DFT results

| compound | symmetry | case | theory | result |
|---|---|---|---|---|
| Ni8Pt2Co | C2/m, No. 12 | +1% biaxial strain in the (010) plane, other dimensions held | PET-OMat-S (machine-learned potential) | E_strained − E_unstrained 3.171 meV/atom; mean in-plane stress (negative in compression) 4.208 GPa |
| Ga2Ni3IrCo2 | P-4m2, No. 115 | - | SevenNet-l3i5 (machine-learned potential) | C44 92.82 GPa; isotropic Poisson ratio (VRH) 0.358; polycrystalline longitudinal sound velocity 4.934 km/s; isotropic aggregate VS 2.317 km/s; Debye temperature from elastic wave velocities 338.9 K |
| TiZnH6 | Fm-3m, No. 225 | - | PET-MAD-S 1.6 (machine-learned potential) | heat of formation 0.29 eV per atom |
| C8H6N2O2Te4 | P-1, No. 2 | -3% biaxial strain in the (010) plane | r²SCAN-L | theoretical bandgap 0.00 eV |